Simulation summary

transition-state theory on r2SCAN+rVV10 (no better than guessing on published processes) run on Mo(110) surface with a (2×1) half layer of O in threefold sites versus amorphous HfO2 having 6.7 OH per nm², initial uptake of MoO2Cl2 with no inhibitor, precursor gas at 10 Pa (remark: this method missed its lab check on sticking probabilities; first steps on ideal surfaces, not a film's selectivity; one patch of a glass that a learned potential made; this approach missed its lab check on selectivity; uptake on O-covered Mo may be too high) finished: base-10 logarithm of the uptake rate on O-precovered Mo divided by that on HfO2 at 250 °C = 0.0, base-10 logarithm of the uptake rate on O-precovered Mo divided by that on HfO2 at 400 °C = 0.0, base-10 logarithm of the uptake rate on O-precovered Mo divided by that on HfO2 at 550 °C = -0.5